crystal	space group	case	theory	remark	result
decomposition of chemisorbed or physisorbed CH$_{3}$CH to surface-bound CH$_{3}$C and H on Ni/Si-terminated NiSi(111)	-	-	RPBE//rev-vdW-DF2	-	activation energy from the adsorbed reactant 1.13 eV
tetragonal (P42/nmc) ZrO2 with Ca on 6.25% of the cation sites and compensating vacancies on 3.12% of the O sites	-	clamped to the polar phase's (111) plane at -2% biaxial strain, in its own lowest orientation, one quasi-random Zr30Ca2O62 cell	r²SCAN	not checked against measurements; the tetragonal cell is distorted, and is tetragonal only on average	shortest cell edge in the pseudocubic setting 5.117 Å; intermediate edge length of the pseudocubic cell 5.129 Å; longest cell edge in the pseudocubic setting 5.160 Å
In-Ga-Zn oxide (amorphous, 1:1:4 metal atomic ratio)	-	O atom (bonded to 2 In and 1 Zn; 1.81 Å from the defect) at interstitial H (charge +1; as a hydroxyl; nearest metals In at 2.5 Å, Zn at 2.5 Å, Zn at 2.5 Å, Zn at 2.7 Å and In at 2.8 Å)	r²SCAN	not checked against measurements; a learned potential made the glass; includes a lasting rearrangement of the glass; without the cell's charged background, about 0.2 eV higher per unit of positive charge; with the core hole its sign may differ	ΔE$_{B}$(O 1s, initial state) with respect to the pristine-film O average -0.41 eV; O 1s binding energy shift without final-state effects, relative to the same atom in the absence of the defect 0.17 eV
orthorhombic LaZn$_{2}$	Imma	r2SCAN structure, axes a < c < b	r²SCAN + Boltzmann transport with a constant mean free path	this method missed its lab check; the bands' parts of the mean Hall coefficient nearly cancel, so unequal scattering could change even its sign	295 K ordinary Hall coeff. (low field, B along a, − for electrons, + for holes) 0.314 ×10⁻¹⁰ m³/C; ordinary Hall coefficient for B ∥ b and ω$_{cτ}$ ≪ 1 at 295 K (R$_{H}$ < 0 for electrons) -2.19 ×10⁻¹⁰ m³/C; low-field ordinary Hall coefficient R$_{H}$ at 295 K for B ∥ c 4.57 ×10⁻¹⁰ m³/C; directionally averaged low-field Hall coefficient R$_{0}$ at T = 295 K 0.897 ×10⁻¹⁰ m³/C
amorphous In-Ga-Zn oxide (In:Ga:Zn = 1:3:2)	-	Ga atom (bonded to 4 O at 1.80 to 1.86 Å) (the lower in coupling of 2 such), defect-free, quenched sample 4	LAK on r²SCAN geometries	such values missed their lab check; a learned potential made the glass	nuclear quadrupole coupling constant C_Q of ⁷¹Ga -13.0 MHz
single gas-phase pair of neutral H and Sr atoms	-	lowest electronic state found, relative to the separate atoms	scalar-relativistic CCSD(T)	not checked against measurements	E$_{int}$ at R = 0.25 Å 501.9 eV; E$_{int}$ at R = 0.3 Å 344.1 eV; E$_{int}$ at R = 0.35 Å 249.0 eV; E$_{int}$ at R = 0.4 Å 186.3 eV; E$_{int}$ at R = 0.45 Å 141.8 eV; E$_{int}$ at R = 0.5 Å 109.0 eV
a-InGaZnO$_{4}$ (cooling rate 3 K/ps)	-	O atom (bonded to 1 In and 2 Ga; 3.33 Å from the defect) at interstitial H (charge -1; as a hydroxyl; nearest metals Zn at 2.4 Å, Ga at 2.5 Å, In at 2.6 Å, In at 2.7 Å and Zn at 3.0 Å)	LAK on r²SCAN geometries	such values missed their lab check; a learned potential made the glass; it may ionize in a larger cell; metals trap two of the electrons, and in HSE06 such forms are almost never as stable as charge +1; includes a lasting rearrangement of the glass	C_Q(¹⁷O) 4.34 MHz
BuSH adsorbed on bare Ge(100), with buckled dimers (p(2×2))	-	coverage 0.78 per nm², intact	r²SCAN+rVV10	this method missed its lab check	binding energy to the surface (negative if bound) -1.32 eV
In-Ga-Zn oxide (amorphous, 2:1:3 metal atomic ratio)	-	In atom (bonded to 6 O; 3.93 Å from the defect) at an O vacancy holding one H (charge -1; as H on metal; the missing O was bonded to 1 In, 1 Ga and 2 Zn; nearest metals In at 1.9 Å, Ga at 1.9 Å, Zn at 2.4 Å, Zn at 2.4 Å and Zn at 3.4 Å)	r²SCAN	such values missed their lab check, which had only other elements; a learned potential made the glass; it may ionize in a larger cell; metals trap two of the electrons, and in HSE06 such forms are almost never as stable as charge +1	¹¹⁵In quadrupolar coupling constant C_Q 274 MHz; asymmetry parameter η of the electric field gradient tensor 0.50
W(110) (clean surface)	-	reaction Mo(NtBu)2(NMe2)2 → Mo(NtBu)(NMe2)2* + NtBu* (Mo(NtBu)2(NMe2)2 = bis(tert-butylimido)bis(dimethylamido)molybdenum) at a full inhibitor layer of butanal (bound by butanal → C4H7O* + ½ H2; 4.0 per nm²), 1.48 nm² cell	optB88-vdW//r²SCAN+rVV10	not checked against measurements; from a constrained structure, not a true saddle; its electronic state is in doubt	TS energy relative to separated reactants 5.75 eV; ΔE‡ (from the adsorbed state) 6.74 eV; ΔE‡ shift of the TS level by the inhibitor (inhibited − uninhibited, best site on each) 10.25 eV
NH$_{3}$* + O* → NH$_{2}$* + OH* step on the (111) surface of Rh	-	-	harmonic transition-state theory on rev-vdW-DF2	this method missed its lab check on barriers; a lower minimum lies just before the saddle	log10 of the forward rate constant in s⁻¹ at 200 °C, per site at unit coverages 2.2; log10 of the forward rate constant in s⁻¹ at 300 °C, per site at unit coverages 4.0; log10 of the forward rate constant in s⁻¹ at 400 °C, per site at unit coverages 5.3
Al$_{2}$O$_{3}$ (amorphous)	-	one Ar atom, at one cell's bottleneck, in a ring of 6 Al and 6 O atoms, centred 1.42 Å from the nearest atom of the undisturbed glass, closest contact Ar to Al 2.45 Å, at the transition state	r²SCAN+rVV10	a learned potential made the glass; bonds of the glass change	rigid-host harmonic ω$_{max}$ of the guest 300 cm^-1; 2nd highest harmonic frequency of the guest (host atoms fixed) 170 cm^-1